Calculated properties

PBEsol on HSE06 geometries gives a P–P defect pair (P_Si–P_Si) in sinoite (Si2N2O) (q = +1, S = 1/2, approximately C1 symmetry) (remark: this charge is never the stable one) a net spin magnetization summed over all N sites of 0.31 electrons, a net spin magnetization summed over all O sites of 0.20 electrons, a net spin magnetization summed over all P sites of 0.45 electrons and a net spin magnetization summed over all Si sites of 0.04 electrons.

PW6B95-D3(BJ)//ωB97X-D3(BJ) predicts that the product complex (PC) for the silylation Zn(C2H5)2(g) + Si2Cl6(g) → Zn(SiCl3)(C2H5)(g) + SiCl3CH2CH3(g) (singlet spin state) (remark: not checked against measurements) has a relative enthalpy at 298 K (vs. separated reactants) of -109.8 kJ/mol.

DFT-HSE06 predicts that In on Ga's site next to a vacancy of Ga in β-Ga2O3 [C2/m] (charge -2, spin 1/2, on the Ga site with 4 O at a mean 1.84 Å and the Ga site with 6 O at a mean 2.00 Å, about Cs symmetry, nucleus: Ga with 4 O at 1.83 to 1.87 Å, 3.23 Å from the atom with the most spin, mean of 2 alike) (remark: the isotropic part lacks core polarization) has a gallium-69 contact hyperfine constant of -3.16 MHz and a ⁶⁹Ga anisotropic hyperfine parameter b (A∥ = a + 2b) of 0.42 MHz.

optB88-vdW on rev-vdW-DF2 geometries predicts that an ordered monolayer of the phosphonic acid C6H6F9O3P (R-PO(OH)2 → RPO3H* + ½ H2, R = 1H,1H,2H,2H-perfluorohexyl) on Au(111) (clean surface) (3.43 molecules/nm², 1 per cell) (remark: this kind of calculation missed its lab check; such changes were mostly too negative; noisy by about 0.05 eV; without the herringbone reconstruction) has an overlayer-induced change in work function ΔW of 0.84 eV.

HSE06 on r2SCAN geometries gives a knocked-on sulfur atom in MoS2 (2H, bonded to 3 Mo, 150 atoms at 0 K, r2SCAN+rVV10 lattice, kick [0.7 0.3 -1 0.48], 31° off bond, 0.8 Å impact parameter with the S atom 4.4 Å ahead, one run after a 51.4 eV kick) (remark: not checked against measurements) an excess potential energy ΔE_pot over the pristine lattice at the trajectory's highest-energy snapshot of 39.50 eV.

transition-state theory with Eckart tunneling on ωB97M-V//ωB97X-D3(BJ) gives the gas-phase reaction Ru(acac)2(CO) + C6H5OH → RuH(OC6H5)(acac)2(CO) (second reactant: a molecular model of a phenolic hydroxyl; surface modeled: an oxidised carbon mask, or a resist; acac: acetylacetonate) (remark: not checked against measurements; in ωB97M-V at 300 °C it's limited by the product's own Gibbs energy, so only an upper bound; a species has a lower, rearranged form; needs a change of spin, so may be far slower; a path in another spin may be far faster; the path may end in a higher isomer of the product; a species is a high-lying triplet, not what would really form) a common logarithm of the limiting high-pressure reaction probability per collision via the singlet route at 100 °C of -29.9, a common logarithm of the limiting high-pressure reaction probability per collision via the singlet route at 200 °C of -24.6, a common logarithm of the limiting high-pressure reaction probability per collision via the singlet route at 300 °C of -21.1 and a common logarithm of the limiting high-pressure reaction probability per collision via the singlet route at 400 °C of -18.6.

rev-vdW-DF2 predicts that the reaction CH3OH* → CH2OH* + H* on Rh(211) precovered with 1.7 (EtCp) per nm² (1.78 nm² cell) (remark: this method missed its lab check on clean surfaces' barriers; the clean surface's cell may differ in width) has a TS energy shift, covered minus clean surface, gas-referenced of 0.14 eV.

optB88-vdW//rev-vdW-DF2 gives the reaction (CH3)2NNH2* → CH3N(CH2)NH2* + H* on Mo(110) precovered with 2.3 (Cp) per nm² (1.75 nm² cell) (remark: the same calculation in rev-vdW-DF2 missed its lab check on clean surfaces' barriers; the clean surface's cell may differ in width) a TS energy shift, covered minus clean surface, gas-referenced of 0.56 eV.

DFT-HSE06 gives N on O's site near the interface of amorphous HfO2 on amorphous SiO2 (0.7 Å into the amorphous HfO2 from interface 1, at a site bonded to 1 Hf + 1 Si, Fermi level at the VBM of amorphous HfO2, against N2 molecules and O2 molecules) (remark: one site in one model; not checked against measurements) an E_f (q = +1) of 3.78 eV, an E_f (q = 0) of 5.46 eV and an E_f (q = -1) of 7.04 eV.

r2SCAN on HSE06 geometries gives Au at the Al position (Au_Al) in w-AlN (charge 0, spin 1, about C1 symmetry, nucleus: Al with 4 N at 1.88 to 1.90 Å, 3.12 Å from the atom with the most spin) a ²⁷Al quadrupolar coupling constant of 3.11 MHz and a Voronoi atomic spin population ρ of 0.001 electrons.

HSE06 on r2SCAN+rVV10 geometries predicts that layered hexagonal Zn0.67Mg0.33O, held flat, with Sc substituted on 12.5% of cation sites and 6.25% of cation sites left vacant for charge compensation (stress-free, Zn23Mg16Sc6O48 SQS supercell, one configuration) (remark: not checked against measurements) has a ΔE relative to wurtzite of -0.6 meV per formula unit.

DFT-r2SCAN gives Cr at the Al position (Cr_Al) in cubic ordered Ga0.875Al0.125As [No. 216] (chemically ordered alloy) a number of singly occupied orbitals in the +1 charge state of 2, a number of singly occupied orbitals in the 0 charge state of 3, a number of singly occupied orbitals in the -1 charge state of 4, a Cr local moment for q = +1 (PAW sphere) of 2.62 Bohr magnetons, a Cr local moment for q = 0 (PAW sphere) of 2.96 Bohr magnetons and a Cr local moment for q = -1 (PAW sphere) of 3.25 Bohr magnetons.

r2SCAN+rVV10 gives the etch step *OH + *OH → *O + H2O(g) (H2O forming from OH and a neighbouring OH; once the site has reacted with 2 HCl) on bare hex-La2O3(0001) (periodic slab with a lateral area of 1.20 nm²) (remark: not checked against measurements; other bonds change too; the initial surface may have a lower form) a net energy change of the reaction ending in isolated products of 1.43 eV and a reaction energy, products adsorbed (before desorption) of 0.69 eV.

G0W0@ωB97X-D3(BJ)//ωB97X-D3(BJ) predicts that gaseous SnH2(NMe2)2 (name: bis(dimethylamido)dihydridotin) (remark: not checked against measurements) has a binding energy of occupied level 2, counted from the highest, with levels of like energy grouped of 8.4 eV, a binding energy of occupied level 3, counted from the highest, with levels of like energy grouped of 11.1 eV, a binding energy of occupied level 4, counted from the highest, with levels of like energy grouped of 11.6 eV, a binding energy of occupied level 5, counted from the highest, with levels of like energy grouped of 11.9 eV, a binding energy of occupied level 6, counted from the highest, with levels of like energy grouped of 12.9 eV and a binding energy of occupied level 7, counted from the highest, with levels of like energy grouped of 13.7 eV.

rev-vdW-DF2 gives solid AlCe(OtBu)7 (molecular crystal, space group R3, 1 formula unit per primitive cell) (remark: this method missed its lab check on differences between like compounds; this functional's sublimation energies depend on the pseudopotentials) a sublimation energy at 0 K without ZPE of 154.0 kJ/mol, a latent heat of sublimation at 298 K of 151.6 kJ/mol, an E_coh (relative to isolated molecules at the in-crystal geometry) of 158.7 kJ/mol and a molecular relaxation energy (gas-phase minimum minus isolated molecule at its crystal geometry) of -4.7 kJ/mol.

r2SCAN+rVV10//rev-vdW-DF2 gives the reaction Al(CH3CH(CH2)CH3)3* → Al(CH3CH(CH2)CH3)2* + CH3CH(CH2)CH3* on Al-terminated RuAl(100) precovered with 1.9 CH3CH(CH2)CH3 per nm² (1.61 nm² cell) (remark: the same calculation in rev-vdW-DF2 missed its lab check on clean surfaces' barriers) an E_a from the adsorbed reactant of 0.98 eV.

HSE06 ΔSCF on r2SCAN+rVV10 geometries predicts that a surface Al atom (bonded to 3 O, and to O of the adsorbate; 0.6 Å below the adsorbate-free surface's top heavy atom) beside reacted EtOH (split into C2H5O (on Al) and H (on O)) on clean amorphous Al2O3 surface (surface coverage 0.90 nm⁻²) (remark: one small patch, and a learned potential made the glass; other products may be lower) has an Al 2p3/2 core-level shift with respect to the substrate line of -0.03 eV.

RPBE predicts that tetragonal TiO2 [No. 141] (anatase structure, uniaxial tension along [100], all other stress components relaxed) has a σ_true (tension, ε = 1%) of 1.74 GPa and a σ_true (tension, ε = 2.5%) of 4.27 GPa.

HSE06 on r2SCAN geometries gives a metal with a share of the trapped electrons at an O vacancy holding one H (charge -1; with two electrons trapped on metals) in amorphous In-Ga-Zn oxide (In:Ga:Zn = 3:2:1) (remark: such values missed their lab check, which had only other elements; a learned potential made the glass; most sites may ionize in a larger cell; some sites include a lasting rearrangement of the glass; most sites are probably less stable than at charge +1) an average absolute ¹¹⁵In quadrupole coupling constant C_Q over 39 sites occupied by In of 265 MHz, a minimum magnitude of the ¹¹⁵In quadrupolar coupling constant C_Q over 39 In sites of 132 MHz, a max. absolute ¹¹⁵In QCC (C_Q, 39 In sites) of 449 MHz, a 1σ spread in the magnitude of C_Q(¹¹⁵In) across 39 In sites of 85 MHz, a 10-site mean of the magnitude of C_Q = eQV_zz/h for In-115 bound to 3 O of 339 MHz and a 14-site mean of the magnitude of C_Q = eQV_zz/h for In-115 bound to 4 O of 261 MHz.

DFT-r2SCAN gives an O atom (bonded to 3 In; to 4 In without the defect; 3.60 Å from the defect) at an O vacancy with one H 4.2 Å away (charge -1; as H on metal; the missing O was bonded to 2 In and 1 Zn; the metals nearest to the vacant site are In at 1.6 Å, In at 1.8 Å, Zn at 2.2 Å, Zn at 2.6 Å and In at 3.4 Å) in a-InGaZnO4 at a low density of 5.24 g/cm³ (remark: such values missed their lab check; a learned potential made the glass; metals trap two of the electrons, and in HSE06 such forms are almost never as stable as charge +1) a ¹⁷O NMR quadrupolar coupling parameter C_Q of 4.84 MHz and a η_Q of 0.44.

ωB97M-V/C-PCM//B3LYP-D4 predicts that the aqueous cleavage of the Si-O bond of Si(CH2SiH3)(OH)2-OSiH3 (a cluster model of a low-k film or a silane's monolayer) by water (helped by H3PO4) (3 extra explicit H2O, [etchant] = 1 M, associative pathway) (remark: this method missed its lab check; the change with temperature is unreliable) has a common logarithm of the transition-state theory (TST) rate per bond per second in 1 molar etchant at 80 °C of -4.3 and a common logarithm of the transition-state theory (TST) rate per bond per second in 1 molar etchant at 160 °C of -3.2.

HSE06 ΔSCF on r2SCAN geometries gives an O atom (neighbours In at 2.09 Å (which has 5 O), In at 2.16 Å (5 O), In at 2.23 Å (5 O), In at 2.25 Å (6 O); 2.48 Å from the defect) at an O vacancy holding one H (charge +1; as H on metal; the missing O was bonded to 3 In and 1 Zn; nearest metals Zn at 2.0 Å, In at 2.1 Å, In at 2.2 Å, In at 2.8 Å and In at 3.5 Å) in a-In-Zn-O (cation ratio In:Zn = 2:1) (remark: not checked against measurements; a learned potential made the glass; without the cell's charged background, about 0.2 eV higher per unit of positive charge) an O 1s core-level shift (CLS) from the mean O binding energy in the pristine film of 0.62 eV.

LC-ωPBE-D3(BJ)/SMD//B3LYP-D4 predicts that the oxidation of the Si–H bond in the silicon cluster model SiH(SiH3)2–H by aqueous H2O2 (1 further explicit water, etchant at 1 mol/L, multistep oxidation) (remark: this method missed its lab check; the change with temperature is unreliable) has a common logarithm of the transition-state theory (TST) rate per bond per second in 1 molar etchant at 80 °C of -14.2.

HSE06 on r2SCAN geometries predicts that an interstitial Ti atom in organosilicate glass (SiCOH) with CH3:Si = 1:1 (q = +1, midgap Fermi level, mean over the most stable site in each supercell) (remark: not checked against measurements; the glass is a bond-switching model) has a solution energy referenced to the isolated Ti atom of -2.86 eV.